Calculated properties

monoclinic ordered Bi2Te1.5Se1.5 (space group Cm) | r²SCAN shifted to the HSE06 gap + SOC | theoretical absorption threshold measured from the band-gap energy: 0.03 eV | threshold energy for direct absorption of 10 per micrometer: 0.99 eV | absorption coefficient at 589 nm from direct transitions: 75 per μm | theoretical maximum power conversion efficiency of a 0.5 μm thick solar cell from direct absorption: 6.1 %
orthorhombic ordered Hg0.5Cd0.5S (space group Pnma) | r²SCAN+rVV10 shifted to the HSE06 gap | theoretical absorption threshold measured from the band-gap energy: 0.47 eV | threshold energy for direct absorption of 10 per micrometer: 2.58 eV | absorption coefficient at 589 nm from direct transitions: 6.9 per μm | theoretical maximum power conversion efficiency of a 0.5 μm thick solar cell from direct absorption: 19.5 %
monoclinic BaTi3(BO3)4 (space group C2) | r²SCAN+U shifted to the HSE06 gap | theoretical absorption threshold measured from the band-gap energy: 0.00 eV | threshold energy for direct absorption of 10 per micrometer: 1.57 eV | absorption coefficient at 589 nm from direct transitions: 0.00 per μm | theoretical maximum power conversion efficiency of a 0.5 μm thick solar cell from direct absorption: 13.2 %
Ag3TeS3Cl (space group R3m) | r²SCAN+rVV10 shifted to the HSE06 gap | theoretical absorption threshold measured from the band-gap energy: 0.25 eV | threshold energy for direct absorption of 10 per micrometer: 2.75 eV | absorption coefficient at 589 nm from direct transitions: 0.00 per μm | theoretical maximum power conversion efficiency of a 0.5 μm thick solar cell from direct absorption: 11.3 %
triclinic RbRhH4 (space group P-1) | r²SCAN shifted to the HSE06 gap | theoretical absorption threshold measured from the band-gap energy: 0.09 eV | threshold energy for direct absorption of 10 per micrometer: 2.55 eV | absorption coefficient at 589 nm from direct transitions: 0.00 per μm | theoretical maximum power conversion efficiency of a 0.5 μm thick solar cell from direct absorption: 12.3 %
trigonal Pu3TeBr7 (space group P3m1) | r²SCAN+rVV10 shifted to the HSE06 gap | theoretical absorption threshold measured from the band-gap energy: 0.11 eV | threshold energy for direct absorption of 10 per micrometer: 3.02 eV | absorption coefficient at 589 nm from direct transitions: 0.00 per μm | theoretical maximum power conversion efficiency of a 0.5 μm thick solar cell from direct absorption: 7.9 %
monoclinic Rb2Mn3O4 (space group C2/c) | r²SCAN+U shifted to the HSE06 gap | theoretical absorption threshold measured from the band-gap energy: 0.14 eV | threshold energy for direct absorption of 10 per micrometer: 4.59 eV | absorption coefficient at 589 nm from direct transitions: 0.00 per μm | theoretical maximum power conversion efficiency of a 0.5 μm thick solar cell from direct absorption: 13.1 %
rhombohedral Mg3As2 (space group R-3c) | r²SCAN shifted to the HSE06 gap | theoretical absorption threshold measured from the band-gap energy: 0.51 eV | threshold energy for direct absorption of 10 per micrometer: 2.77 eV | absorption coefficient at 589 nm from direct transitions: 1.7 per μm | theoretical maximum power conversion efficiency of a 0.5 μm thick solar cell from direct absorption: 18.1 %